Computed values

As measured, Ta (Im-3m) has a shear modulus of 68.9 GPa, a Young's modulus of 186.2 GPa (bcc), a C11 of 260.2 GPa (bcc, 298 K) and a C12 of 161 GPa (single crystal, 300 K). Within DFT (r2SCAN), Ta (Im-3m) is found to have a density of states within about 0.2 eV of the Fermi level of 1.267 states/eV per atom, a mean Fermi velocity of 6.118 10⁵ m/s, a shear modulus (Hill average) of 63.69 GPa, a Young's modulus (Hill average) of 172.8 GPa, an elastic constant C11 of 268.7 GPa and an elastic constant C12 of 166.2 GPa.

CuCo2Ni (Pmm2) (+1.12% shear, axes [100] and [001]) was studied in DFT (PBE), where its density of states within about 0.2 eV of the Fermi level equals 1.064 states/eV per atom, its mean Fermi velocity equals 2.614 10⁵ m/s, its spin polarisation near the Fermi level equals -70.89 %, its largest spin moment on one atom equals 1.805 μB and its energy relative to the unstrained cell equals 0.295 meV/atom.

Within LAK, SiNbAlC (P-3m1) is found to have a density of states within about 0.2 eV of the Fermi level of 0.380 states/eV per atom.

Within PBE+U, Ba6AgIn (P-6m2) is found to have a density of states within about 0.2 eV of the Fermi level of 1.418 states/eV per atom.